DFT results

GeO4Zr (P4/nbm), In-for-Ge substitution, 1 out of 4 | LDA (remark: doubtful: it includes the strain energy of another functional's geometry) | substitution energy E_sub: 3.00 eV
Al2C2NbTi3 (P3m1), F-for-C substitution (next to 3 Nb and 3 Ti), 1 out of 8 | r2SCAN+SOC | density of states N(E) averaged over approximately EF ± 0.4 eV: 0.401 states/eV per atom
C3Ta2V (I4/mmm), Nb-for-Ta substitution, 25% Nb doping | GGA-PBE | a: 3.110 Å | length of lattice vector c: 13.21 Å | ⟨dNN⟩ (dopant site, 6-fold coordination): 2.209 Å | per-atom volume change ΔV/V0: -0.026 %
AsBGaSb (R3m), (11-20) surface plane, 3.8 Å thick | GGA-PBEsol | electron affinity (EA): 4.08 eV
V3B4 (Immm), (100) surface, 5.9 Å film | r²SCAN | density of states N(E) averaged over approximately EF ± 0.2 eV: 0.467 states/eV per atom
ordered Al1.5Ga0.5O3 (Cm), neutral O vacancy (site 2 of 6), relative to the pure elements, supercell of 30 atoms | GGA-PBEsol | formation energy: 5.88 eV
Na2PbO2 (P212121) | GGA-PBE (remark: doubtful: it includes the strain energy of another functional's geometry) | formation energy per atom: -1.27 eV/atom
Al2As3Ga2P (P1), neutral As vacancy (site 3 of 3), periodic cell with 32 atoms | GGA-PBE | mean radial shift ⟨Δr⟩ of the defect's first neighbours (negative if inward): -0.176 Å | max. displacement of host atoms: 0.695 Å
cubic K3Sb (Fm-3m), neutral K vacancy (next to 8 K), 32-atom cell, K-rich | GGA-PBEsol (remark: doubtful) | formation energy: 0.63 eV
Ir2Co3 (Immm), (001) surface, 6.5 Å film | BLYP | density of states N(E) averaged over approximately EF ± 0.2 eV: 1.648 states/eV per atom | spin polarization near the Fermi level: -18.35 % | largest single-site spin moment (m_max): 1.702 μB
CoFe2Ni (Cm), (010) surface plane, 3.8 Å thick | GGA-PBE | density of states N(E) averaged over approximately EF ± 0.2 eV: 1.107 states/eV per atom | spin polarization near the Fermi level: -68.51 % | largest single-site spin moment (m_max): 2.856 μB
AlB3N2P2 (Cm), neutral P vacancy (3-fold site), periodic cell with 32 atoms | r²SCAN | total spin moment ms of the cell: 1 μB | largest single-site spin moment (m_max): 0.138 μB